DFT results

When Al$_{2}$InGa$_{9}$Se$_{12}$ (aluminum indium gallium selenide) (P31m) is calculated with DFT (LDA) (remark: doubtful: it includes the strain energy of another functional's geometry), the formation energy per atom is -0.55 eV/atom.
We ran DFT-PBEsol on Sc$_{2}$Li$_{2}$Te$_{3}$Se (R3m) and found that its formation energy per atom is -0.99 eV/atom.